Calculated properties

- CaYCuSi (space group F-43m): PBEsol+SOC density of states within about 0.2 eV of the Fermi level 0.423 states/eV per atom, mean Fermi velocity 4.248 10⁵ m/s
- TiMoGe2Si2 (space group Amm2), -1% [001] uniaxial strain: SOGGA density of states within about 0.2 eV of the Fermi level 0.410 states/eV per atom, energy relative to the unstrained cell 1.584 meV/atom, uniaxial stress, positive in tension -3.418 GPa
- Mo4Al3 (space group I4/mmm): MS0 density of states within about 0.2 eV of the Fermi level 0.607 states/eV per atom
- Ga4N3As (space group P3m1), -3% [1-100] uniaxial strain: r2SCAN density of states within about 0.2 eV of the Fermi level 0.102 states/eV per atom, energy relative to the unstrained cell 7.166 meV/atom, uniaxial stress, positive in tension -5.667 GPa
- MnCuZn6 (space group P4/mmm), (001) plane strained biaxially by +2%: HSE06 density of states within about 0.2 eV of the Fermi level 0.218 states/eV per atom, largest spin moment on one atom 4.216 μB, mean in-plane stress, positive in tension 1.032 GPa
- PtNi2Si4 (space group R-3m), at a pressure of 6 GPa: BLYP density of states within about 0.2 eV of the Fermi level 0.289 states/eV per atom
- W2GaP (space group P4mm): PBEsol density of states within about 0.2 eV of the Fermi level 0.271 states/eV per atom, mean Fermi velocity 3.961 10⁵ m/s, shear modulus (Hill average) 143.2 GPa, Young's modulus (Hill average) 344.3 GPa, elastic constant C11 370.3 GPa, elastic constant C12 139.6 GPa
- Ta3AsP2 (space group P-6m2): r2SCAN density of states within about 0.2 eV of the Fermi level 0.149 states/eV per atom, Drude plasma energy (mean over directions) 2.083 eV, Drude plasma energy (in the basal plane) 1.903 eV, Drude plasma energy (along c) 2.403 eV, resistivity times mean free path, ρλ (mean over directions) 52.53 10⁻¹⁶ Ω m², resistivity times mean free path, ρλ (in the basal plane) 62.38 10⁻¹⁶ Ω m²